Simulation summary

1. SrLi2Ga (space group R-3m, No. 166): r²SCAN ρ_calc 2.919 g/cm^3, mean nearest-neighbor separation 2.826 Å, cell parameter a 4.585 Å, lattice parameter c 16.05 Å, ⟨d_NN⟩ (Li site, 6-fold coordination) 2.775 Å
2. 1T-SnSe2, uniaxially strained by +1% along [11-20]: GW (G0W0@PBE) calculated smallest direct gap 1.220 eV [experiment: unstrained SnSe2 (CdI2 type (C6), P-3m1): smallest direct gap 1.62 eV (direct transition, optical absorption)]